Formula & Space group & System & Method & Remark & Result \\
\hline
Ti4NbN4 & I4/m & neutral Nb vacancy, 36-atom cell & r2SCAN+SOC & - & DOS within ~0.4 eV of EF 0.389 states/eV per atom \\
trigonal NaAg2TlSe2(11-20) surface & P-3m1 & 8.9 Å slab & DFT (PBEsol) & - & surface energy 0.36 J m-2 \\
CaMnF6 & Fm-3m & - & PET-OMat-S (machine-learned potential) & without LO-TO splitting & ω_max(Γ) 608 cm⁻¹ \\
rhombohedral MgCdSeTe(11-20) surface & R3m & 8.8 Å slab & HSE06 hybrid DFT & - & ⟨dNN⟩ 2.618 Å; separation of the film's two opposite outermost atomic planes 7.521 Å; shortest interatomic contact 2.523 Å \\
orthorhombic KNaPdS2 & Cmc2_1 & neutral sodium vacancy defect, cell size N_atoms = 50 & r2SCANh & - & calculated largest Eg near the Fermi energy 1.675 eV; total spin moment per cell 1 μ_B; max. atomic spin moment ms 0.128 μ_B \\
orthorhombic copper germanium sulfide & Imm2 & - & v2-sregTM & - & DOS within ~0.4 eV of EF 0.119 states/eV per atom \\
cubic ZrAu2Al(110) surface & Fm-3m & 9.3 Å slab & r2SCAN meta-GGA & - & ⟨dNN⟩ 2.808 Å; separation of the film's two opposite outermost atomic planes 7.243 Å; shortest interatomic contact 2.777 Å \\
Rb2CdF2Cl2 & I4/mmm & (100) surface, 11.4 Å film & DFT-LDA & doubtful: it includes the strain energy of another functional's geometry & surface energy 0.43 J m-2 \\
tetragonal Mg3TaPd4 & P4/mmm & niobium-for-tantalum substitution, on 1 of 4 sublattice sites & DFT (PBEsol) & - & ΔE_sub -0.02 eV \\
rhombohedral HfZrCS(11-20) surface & R3m & 10.1 Å slab & r2SCAN+rVV10 & - & WF 3.59 eV \\
CeNiGa & P-62m & neutral Ga vacancy, 27-atom cell & DFT (PBEsol) & doubtful & DOS within ~0.4 eV of EF 2.167 states/eV per atom \\
monoclinic Bi8O8TeS3 & C2/m & - & MACE-MPA-0 (machine-learned potential) & - & cell volume per atom 18.8 Å^3/atom \\
indium vanadate-I & - & mercury-for-indium substitution (site 1 of 2), on 1 of 4 sublattice sites & r2SCAN meta-GGA & - & ΔE_sub 5.34 eV \\
hexagonal Hf4InN3 & P6_3/mmc & phosphorus-for-nitrogen substitution (site 2 of 2), on 1 of 18 sublattice sites & DFT-LDA & doubtful: it includes the strain energy of another functional's geometry & ΔE_sub 3.42 eV \\
monoclinic TiMnO4 & P2_1/c & neutral oxygen vacancy defect (next to 1 Mn and 2 Ti), cell size N_atoms = 36 & r2SCAN meta-GGA & - & average nearest-neighbor outward relaxation at the defect site 0.126 Å; largest host-atom relaxation distance 0.163 Å \\
triclinic Ti2MoAl2 & P-1 & - & MS-B86bl & - & DOS within ~0.4 eV of EF 0.707 states/eV per atom \\